Simulation summary

compound, symmetry, system, method, remark, result
MgCd6ZnSe8, I-4m2, "neutral O interstitial, 32-atom cell, from the pure elements", DFT (PBEsol), -, formation energy -0.3 eV
Hf4S5Se2Te, Cm, -, DFT-LDA, "doubtful: the average over energy may be far from the value at the Fermi level itself, and can even change the other way", density of states within about 0.4 eV of the Fermi level 0.150 states/eV per atom